First-principles data

| Compound | Symmetry | System | Functional | Result |
|---|---|---|---|---|
| YSc2ZrSb2 | I4mm | - | SCAN | density of states within about 0.4 eV of the Fermi level 0.951 states/eV per atom |
| tetragonal Ta2B | I4/mcm | - | PBEsol | density of states within about 0.4 eV of the Fermi level 0.438 states/eV per atom |
| tetragonal La4Hf3 | I4/mmm | - | r²SCAN+SOC | density of states within about 0.4 eV of the Fermi level 1.275 states/eV per atom |
| tetragonal YFeIn5 | P4/mmm | neutral Y antisite on the Fe site (Y_Fe), 28-atom simulation cell | HSE06 | density of states within about 0.4 eV of the Fermi level 0.323 states/eV per atom; spin polarisation near the Fermi level 7.56 %; net spin moment of the cell 3.131 μB; largest spin moment on one atom 2.984 μB |
| orthorhombic Ba2AuIn4Ge3 | C222 | Ga-on-Ge substitution (Ga_Ge) (4-fold site), substituted fraction x = 1/9 | HSE06 | density of states within about 0.4 eV of the Fermi level 0.315 states/eV per atom |
| monoclinic Ti4PdCo | P2/m | - | OFR2 | density of states within about 0.4 eV of the Fermi level 0.829 states/eV per atom |
| Zr4CN | F222 | - | vdW-DF-cx | density of states within about 0.4 eV of the Fermi level 0.600 states/eV per atom |
| monoclinic Hf3TaS2Se6 | P2/m | - | r2SCAN | density of states within about 0.4 eV of the Fermi level 0.295 states/eV per atom |
| tetragonal VW4O12 | I4/mmm | neutral vacancy on the W sublattice (v_W), 34-atom simulation cell | HSE06 | density of states within about 0.4 eV of the Fermi level 0.087 states/eV per atom; spin polarisation near the Fermi level 8.00 % |
| rhombohedral HfZr2NbN4 | R-3m | C-on-N substitution (C_N) (next to 3 Hf and 3 Zr), doped with 25% carbon | rVV10 | density of states within about 0.4 eV of the Fermi level 0.322 states/eV per atom |
| monoclinic La2Ir2Al3 | C2/m | - | r²SCAN+SOC | density of states within about 0.4 eV of the Fermi level 0.559 states/eV per atom |
| tetragonal ordered InP0.375Sb0.625 | P4mm | S-on-P substitution (S_P) (site 1 of 3), substituted fraction x = 1/6 | LDA | density of states within about 0.4 eV of the Fermi level 0.405 states/eV per atom |